When a (101)-oriented Cu$_{2}$BeSiSe$_{4}$ surface (I$\bar{4}$2m, tetragonal) (top layer half a layer of Be, then Se, from the bulk band edges) is calculated with r²SCAN, the IP is 5.24 eV.
When a (100)-oriented SrS$_{2}$ surface (I4/mcm, tetragonal) (top layer half a layer of Sr, then S, from the bulk band edges) is calculated with r²SCAN, the IP is 3.75 eV.
When a (100)-oriented LiBeP surface (P4/nmm, tetragonal) (top layer LiBeP, then LiBeP, from the bulk band edges) is calculated with HSE06, the IP is 4.83 eV.
When the (101) surface of BeP2 (P41212) (ending in BeP over P, from the bulk band edges) is calculated with r²SCAN, the IP is 5.82 eV.
We ran r2SCAN+rVV10 on a (110)-oriented Cu$_{2}$InGaTe$_{2}$Se$_{2}$ surface (C2, monoclinic) (top layer Cu, then Se, from the bulk band edges) and found that its IP is 4.91 eV.
When a (101)-oriented CaCu$_{2}$O$_{4}$ surface (I4$_{1}$/a, tetragonal) (top layer half a layer of Cu, then Ca, from the bulk band edges) is calculated with HSE06, the IP is 6.15 eV.
When the (010) surface of BaMnF4 (Cmc21) (ending in F over F and Ba, from the bulk band edges) is calculated with HSE06, the IP is 6.50 eV.
When a (010)-oriented Ba$_{2}$YInTe$_{5}$ surface (Cmc2$_{1}$, orthorhombic) (top layer Te, then Te, from the bulk band edges) is calculated with HSE06, the IP is 5.78 eV.
We ran HSE06 on a (101)-oriented tetragonal AgTaO$_{3}$ surface (top layer O, then AgTaO, from the bulk band edges) and found that its IP is 7.24 eV.
When a (10$\bar{1}$1)-oriented Sr$_{3}$Cr$_{2}$MoO$_{9}$ surface (P$\bar{3}$m1, trigonal) (top layer half a layer of SrO, then CrO$_{2}$, SrO and MoO$_{2}$, from the bulk band edges) is calculated with HSE06, the IP is 5.36 eV.
We ran HSE06 on a (111)-oriented Mg$_{5}$CoO$_{6}$ surface (C2/m, monoclinic) (top layer Mg$_{2}$O$_{2}$, then MgCoO$_{2}$, from the bulk band edges) and found that its IP is 5.15 eV.
When a (10$\bar{1}$4)-oriented AgCoS$_{2}$ surface (R$\bar{3}$m, rhombohedral) (top layer S, then AgCo, from the bulk band edges) is calculated with HSE06, the IP is 5.41 eV.